Task: estimate the DD-RSH-CAM result for Fe on Ga's site in Ga3AlP4 in P-43m (an ordered alloy).
Answer: shortest Fe–P bond length, q = 0 2.38 angstrom, Fe off-site displacement, q = 0 0.00 angstrom, shortest Fe–P bond length, q = -1 2.41 angstrom and Fe off-site displacement, q = -1 0.00 angstrom